Within a collision-limit estimate on ωB97M-V//PBE0-D3(BJ), the gas-phase reaction SiMe3(StBu) → SiMe3 + StBu (remark: not checked against measurements) is found to have a log₁₀ of the upper-bound high-pressure-limit rate coefficient in s⁻¹ at 200 °C of -22.6, a log₁₀ of the upper-bound high-pressure-limit rate coefficient in s⁻¹ at 300 °C of -15.3 and a log₁₀ of the upper-bound high-pressure-limit rate coefficient in s⁻¹ at 400 °C of -10.1.
the gas-phase reaction SiH3(GeH3) → SiH3 + GeH3 was studied in a collision-limit estimate on ωB97M-V//PBE0-D3(BJ) (remark: not checked against measurements), where its log₁₀ of the upper-bound high-pressure-limit rate coefficient in s⁻¹ at 200 °C equals -15.5, its log₁₀ of the upper-bound high-pressure-limit rate coefficient in s⁻¹ at 300 °C equals -9.7 and its log₁₀ of the upper-bound high-pressure-limit rate coefficient in s⁻¹ at 400 °C equals -5.7.
the gas-phase reaction TaHCl4 → TaCl4 + H was studied in a collision-limit estimate on CCSD(T)//PBE0-D3(BJ) (remark: not checked against measurements), where its log₁₀ of the upper-bound high-pressure-limit rate coefficient in s⁻¹ at 200 °C equals -10.6, its log₁₀ of the upper-bound high-pressure-limit rate coefficient in s⁻¹ at 300 °C equals -5.8 and its log₁₀ of the upper-bound high-pressure-limit rate coefficient in s⁻¹ at 400 °C equals -2.5.
Within a collision-limit estimate on PBE0-D3(BJ), the gas-phase reaction Sb(OH)2 → Sb(OH) + OH (remark: not checked against measurements) is found to have a log₁₀ of the upper-bound high-pressure-limit rate coefficient in s⁻¹ at 200 °C of -19.2, a log₁₀ of the upper-bound high-pressure-limit rate coefficient in s⁻¹ at 300 °C of -12.9 and a log₁₀ of the upper-bound high-pressure-limit rate coefficient in s⁻¹ at 400 °C of -8.5.
the gas-phase reaction Ga(NH2)(NMe2)2 → Ga(NMe2)2 + NH2 was studied in a collision-limit estimate on CCSD(T)//PBE0-D3(BJ) (remark: not checked against measurements), where its log₁₀ of the upper-bound high-pressure-limit rate coefficient in s⁻¹ at 200 °C equals -22.7, its log₁₀ of the upper-bound high-pressure-limit rate coefficient in s⁻¹ at 300 °C equals -15.6 and its log₁₀ of the upper-bound high-pressure-limit rate coefficient in s⁻¹ at 400 °C equals -10.6.
the gas-phase reaction GaMe3(SMe2) → GaMe3 + Me2S was studied in a collision-limit estimate on CCSD(T)//PBE0-D3(BJ) (remark: not checked against measurements; at the collision or kT/h limit), where its log₁₀ of the upper-bound high-pressure-limit rate coefficient in s⁻¹ at 400 °C equals 13.1.
the gas-phase reaction SeEt2 → SeEt + Et was studied in a collision-limit estimate on CCSD(T)//PBE0-D3(BJ) (remark: not checked against measurements), where its log₁₀ of the upper-bound high-pressure-limit rate coefficient in s⁻¹ at 200 °C equals -9.6, its log₁₀ of the upper-bound high-pressure-limit rate coefficient in s⁻¹ at 300 °C equals -4.4 and its log₁₀ of the upper-bound high-pressure-limit rate coefficient in s⁻¹ at 400 °C equals -0.8.
Within a collision-limit estimate on CCSD(T)//PBE0-D3(BJ), the gas-phase reaction GaF2Cl → GaFCl + F (remark: not checked against measurements) is found to have a log₁₀ of the upper-bound high-pressure-limit rate coefficient in s⁻¹ at 200 °C of -38.7, a log₁₀ of the upper-bound high-pressure-limit rate coefficient in s⁻¹ at 300 °C of -29.0 and a log₁₀ of the upper-bound high-pressure-limit rate coefficient in s⁻¹ at 400 °C of -22.1.